Simulation summary

At the r²SCAN+U and HSE06 level, monoclinic WZrCa2O6 (#14) shows an electronic permittivity of 5.06, an ionic permittivity of 17.4, a refractive index of 2.25, a birefringence of 0.062, a reflectance below the gap of 0.148 and an electronic polarisability of 17.2 Å³ per formula unit.
According to DFT (r2SCAN), LiScSi2O6 (C2/c) has an electronic permittivity of 2.97, an ionic permittivity of 5.39, a refractive index of 1.72, a birefringence of 0.014, a reflectance below the gap of 0.071 and an electronic polarisability of 10.5 Å³ per formula unit. Experiment gives it a refractive index of 1.71 (spodumene type, at 589 nm, middle principal value).
According to hybrid DFT (HSE06), rhombohedral SnZrMg2O6 (#146) has an electronic permittivity of 3.68, a refractive index of 1.92, a birefringence of 0.020, a reflectance below the gap of 0.099 and an electronic polarisability of 12.8 Å³ per formula unit.
At the hybrid DFT (HSE06) level, cubic AlIrFeTi (#216) shows an electronic permittivity of 19.3, a refractive index of 4.39, a birefringence of 0.000, a reflectance below the gap of 0.396 and an electronic polarisability of 10.8 Å³ per formula unit.
According to hybrid DFT (HSE06), trigonal BaGeRuO6 (#149) has an electronic permittivity of 4.58, a refractive index of 2.14, a birefringence of 0.371, a reflectance below the gap of 0.132 and an electronic polarisability of 16.8 Å³ per formula unit.
According to hybrid DFT (HSE06), PuBr3-type NdBr3 has an electronic permittivity of 4.07, a refractive index of 2.02, a birefringence of 0.195, a reflectance below the gap of 0.114 and an electronic polarisability of 14.4 Å³ per formula unit.
At the hybrid DFT (HSE06) level, monoclinic MnF3 (#15) shows an electronic permittivity of 2.74, a refractive index of 1.65, a birefringence of 0.072, a reflectance below the gap of 0.061 and an electronic polarisability of 4.43 Å³ per formula unit.
At the DFT (r2SCAN) level, Ba3InCl3F6 (P63/m) shows an electronic permittivity of 2.71, an ionic permittivity of 5.92, a refractive index of 1.65, a birefringence of 0.037, a reflectance below the gap of 0.060 and an electronic polarisability of 22.9 Å³ per formula unit.
At the hybrid DFT (HSE06) level, CuNbO3 (C2/m) shows an electronic permittivity of 4.77, a refractive index of 2.18, a birefringence of 0.167, a reflectance below the gap of 0.138 and an electronic polarisability of 9.14 Å³ per formula unit.
At the DFT (r2SCAN) level, tetragonal SnGeO4 (#109) shows an electronic permittivity of 4.13, an ionic permittivity of 11.1, a refractive index of 2.03, a birefringence of 0.082, a reflectance below the gap of 0.116 and an electronic polarisability of 7.84 Å³ per formula unit.
At the hybrid DFT (HSE06) level, tetragonal Cu3AgO4 (#84) shows an electronic permittivity of 6.74, a refractive index of 2.60, a birefringence of 0.149, a reflectance below the gap of 0.197 and an electronic polarisability of 14.1 Å³ per formula unit.
According to hybrid DFT (HSE06), SrSiP2 (I-42d) has an electronic permittivity of 8.18, a refractive index of 2.86, a birefringence of 0.204, a reflectance below the gap of 0.232 and an electronic polarisability of 15.5 Å³ per formula unit.
At the hybrid DFT (HSE06) level, tetragonal InAuMg2Se4 (#121) shows an electronic permittivity of 6.14, a refractive index of 2.48, a birefringence of 0.097, a reflectance below the gap of 0.181 and an electronic polarisability of 32.0 Å³ per formula unit.
According to r²SCAN+U+rVV10 and HSE06, MoOCl3 (P21/c) has an electronic permittivity of 3.39, an ionic permittivity of 1.50, a refractive index of 1.84, a birefringence of 0.172, a reflectance below the gap of 0.088 and an electronic polarisability of 12.1 Å³ per formula unit.
According to hybrid DFT (HSE06), monoclinic FeNiSe4 (#14) has an electronic permittivity of 11.6, a refractive index of 3.41, a birefringence of 0.015, a reflectance below the gap of 0.299 and an electronic polarisability of 19.2 Å³ per formula unit.
At the hybrid DFT (HSE06) level, AgMgInF6 (P42nm) shows an electronic permittivity of 2.23, a refractive index of 1.49, a birefringence of 0.028, a reflectance below the gap of 0.039 and an electronic polarisability of 8.64 Å³ per formula unit.
At the hybrid DFT (HSE06) level, PbSb2O6-type SrSb2O6 shows an electronic permittivity of 3.14, a refractive index of 1.77, a birefringence of 0.164, a reflectance below the gap of 0.078 and an electronic polarisability of 13.0 Å³ per formula unit.
At the hybrid DFT (HSE06) level, monoclinic MnNiBi2O6 (#14) shows an electronic permittivity of 7.32, a refractive index of 2.71, a birefringence of 0.087, a reflectance below the gap of 0.212 and an electronic polarisability of 18.8 Å³ per formula unit.
At the DFT (r2SCAN) level, monoclinic LiNa2K3TeO6 (#9) shows an electronic permittivity of 2.79, an ionic permittivity of 7.05, a refractive index of 1.67, a birefringence of 0.033, a reflectance below the gap of 0.063 and an electronic polarisability of 16.6 Å³ per formula unit.
At the hybrid DFT (HSE06) level, monoclinic Ga2CaGeO6 (#15) shows an electronic permittivity of 3.05, a refractive index of 1.75, a birefringence of 0.032, a reflectance below the gap of 0.074 and an electronic polarisability of 12.6 Å³ per formula unit.
According to DFT (r2SCAN), trigonal CaBa3Ge2O6 (#164) (remark: has imaginary modes) has an electronic permittivity of 4.19, an ionic permittivity of 12.5, a refractive index of 2.05, a birefringence of 0.008, a reflectance below the gap of 0.118 and an electronic polarisability of 26.2 Å³ per formula unit.
According to hybrid DFT (HSE06), orthorhombic AgP2O6 (#63) has an electronic permittivity of 3.72, a refractive index of 1.93, a birefringence of 0.465, a reflectance below the gap of 0.100 and an electronic polarisability of 12.9 Å³ per formula unit.
According to DFT (r2SCAN), monoclinic Ga2Ba4O7 (#14) has an electronic permittivity of 3.67, an ionic permittivity of 20.0, a refractive index of 1.92, a birefringence of 0.019, a reflectance below the gap of 0.099 and an electronic polarisability of 25.6 Å³ per formula unit.
According to hybrid DFT (HSE06), tetragonal WFeO4Cl (#129) has an electronic permittivity of 3.89, a refractive index of 1.97, a birefringence of 0.008, a reflectance below the gap of 0.107 and an electronic polarisability of 13.4 Å³ per formula unit.